First-principles data

crystal & symmetry & case & theory & remark & E$_a$ for diffusion at constant c$_v$ [eV] \\
\hline
Ti2N & P42/mnm & Re migration by the vacancy mechanism, on Ti's site, paired with a vacancy of Ti & optB86b-vdW on r2SCAN geometries & the same calculation in r2SCAN missed its lab check & 3.15 \\
cubic RuSi (ruthenium monosilicide) & No. 221 & hafnium diffusing by the vacancy mechanism, substitutional on the Si site, paired with V_Si & RPBE on r2SCAN geometries & the same calculation in r2SCAN missed its lab check & 3.38 \\
hexagonal NbSi$_2$ (niobium disilicide) & No. 180 & vanadium diffusing by the vacancy mechanism, substitutional on the Nb site, paired with V_Nb & RPBE on r2SCAN geometries & the same calculation in r2SCAN missed its lab check; an upper bound & 4.62 \\
orthorhombic Ni$_2$Si (dinickel silicide) & No. 62 & platinum diffusing by the vacancy mechanism, at a Ni lattice site with a paired Ni vacancy, cell axes ordered b < a < c & RPBE on r2SCAN geometries & the same calculation in r2SCAN missed its lab check & 0.99 \\
hexagonal VN (vanadium nitride) & No. 187 & zinc diffusing by the vacancy mechanism, substitutional on the N site, paired with V_N & r²SCAN & this method missed its lab check; an upper bound; a structure wasn't relaxed in its final electronic state & 2.72 \\
cubic TiN (titanium nitride) & No. 225 & yttrium diffusing by the vacancy mechanism, substitutional on the Ti site, paired with V_Ti & RPBE on r2SCAN geometries & the same calculation in r2SCAN missed its lab check & 3.32 \\
Ru2Al3 & I4/mmm & Sc migration by the vacancy mechanism, on Al's site, paired with a vacancy of Al & r²SCAN & this method missed its lab check; an upper bound & 1.23 \\
RuAl & Pm-3m & Hf migration by the vacancy mechanism, on Al's site, paired with a vacancy of Al & RPBE on r2SCAN geometries & the same calculation in r2SCAN missed its lab check; a structure wasn't relaxed in its final electronic state; the vacancy wasn't relaxed in its final electronic state & 3.09 \\
NbB2 & P6/mmm & Cr migration by the vacancy mechanism, on Nb's site, paired with a vacancy of Nb & PBEsol on r2SCAN geometries & the same calculation in r2SCAN missed its lab check & 5.46 \\
trigonal Ni$_2$Al$_3$ & No. 164 & gold diffusing by the vacancy mechanism, substitutional on the Al site, paired with V_Al & optB86b-vdW on r2SCAN geometries & the same calculation in r2SCAN missed its lab check & 0.77 \\
cubic RuTi & No. 221 & tin diffusing by the vacancy mechanism, substitutional on the Ru site, paired with V_Ru & r²SCAN & this method missed its lab check; a structure wasn't relaxed in its final electronic state; an upper bound & 4.12 \\
orthorhombic NiSi (nickel monosilicide) & No. 62 & rhodium diffusing by the vacancy mechanism, at a Ni lattice site with a paired Ni vacancy, cell axes ordered b < a < c & r²SCAN & this method missed its lab check & 2.61 \\